DFT results

Formula, Symmetry, System, Theory, Result
Mn4FeGe3, "P-31m, No. 162", "neutral Ge vacancy (V_Ge), pure-element reservoirs, 32-atom supercell", MACE-MPA-0 (machine-learned potential), E_form 2.04 eV
Hf4NiSi, "I422, No. 97", "Pt-on-Ni substitution (Pt_Ni), 1 out of 4", r²SCAN, lattice parameter a 6.448 angstrom; lattice parameter c 5.333 angstrom; average nearest-neighbor distance at the 10-coordinate dopant site 2.790 angstrom; ΔV/V (per-atom volumes) 1.263 %